Task: estimate the DFT-r2SCAN result for Ba3Ge2O7 in C2, No. 5.
Answer: formation energy from the elements -2.6 eV per atom

Task: estimate the DFT-r2SCAN result for Ca2(CN2)F2 in P-3m1.
Answer: shear modulus μ 20 GPa and Young's modulus 55 GPa

Task: estimate the r2SCAN+rVV10 result for γ-Ag2WO4 in Fd-3m.
Answer: shear modulus μ 13 GPa and Young's modulus 37 GPa

Q: What does DFT-r2SCAN give for Li2AuF5 in P21/c?
A: The total magnetic moment per atom is 0.0 μ_B/atom.

Task: estimate the DFT-r2SCAN result for Tl2SnCl6 in Fm-3m.
Answer: clamped-ion permittivity ε∞ computed with the r2SCAN functional 3.75

Q: What does r2SCAN+U+rVV10 give for Rb2FeAuCl6 in C2/m?
A: The maximum local magnetic moment is 3.95 μ_B, the magnetization is 0.00 T and the FM stabilisation energy against the most favourable competing order is -45 meV per magnetic atom.

Task: estimate the DFT-r2SCAN result for Mg2Ni3Ga in P-3m1 (no spin).
Answer: ρ 6.34 g cm⁻³, cohesion energy 3.60 eV per atom and DOS(EF) 0.60 per eV per atom

Q: What does r2SCANh give for CuCo3S4 in I-42m, No. 121?
A: The ρ is 4.22 g cm⁻³.